Calculated properties

With DFT (r2SCAN), we obtain for Ta9Te8 (P1) a (ρλ)_max (worst transport axis) of 251 ×10⁻¹⁶ Ω m².

With r2SCAN+U+rVV10, we obtain for Rb3Ag2FeCl9 (No. 164) a (ρλ)_max (worst transport axis) of 224 ×10⁻¹⁶ Ω m² and a spin polarization of the current of 100 %.

Calculations on CaAu2 (P63/mmc) with DFT (r2SCAN) yield a (ρλ)_max (worst transport axis) of 19.7 ×10⁻¹⁶ Ω m².

Calculations on Sr2Pd5Ag12 (R-3m) with DFT (r2SCAN) yield a (ρλ)_max (worst transport axis) of 20.0 ×10⁻¹⁶ Ω m².

With DFT (r2SCAN), we obtain for CrCoRu2 (No. 123) a (ρλ)_max (worst transport axis) of 7.99 ×10⁻¹⁶ Ω m² and a spin polarization of the current of -11 %.

With DFT (r2SCAN), we obtain for PrCoAl4 (No. 51) a (ρλ)_max (worst transport axis) of 58.6 ×10⁻¹⁶ Ω m².

Calculations on Au6InSn (No. 139) with DFT (r2SCAN) yield a (ρλ)_max (worst transport axis) of 11.7 ×10⁻¹⁶ Ω m².

Calculations on LaY2RhAl3Si2 (Amm2) with DFT (r2SCAN) yield a (ρλ)_max (worst transport axis) of 41.6 ×10⁻¹⁶ Ω m².

With DFT (r2SCAN), we obtain for La2C2Cl (No. 15) a (ρλ)_max (worst transport axis) of 925 ×10⁻¹⁶ Ω m².

With DFT (r2SCAN), we obtain for Co3Pt13 (Amm2) a (ρλ)_max (worst transport axis) of 13.1 ×10⁻¹⁶ Ω m² and a spin polarization of the current of 45 %.

Calculations on LaMgPdSn2 (No. 119) with DFT (r2SCAN) yield a (ρλ)_max (worst transport axis) of 31.6 ×10⁻¹⁶ Ω m².

With DFT (r2SCAN), we obtain for Pd7Cu4Ag (No. 12) a (ρλ)_max (worst transport axis) of 16.0 ×10⁻¹⁶ Ω m².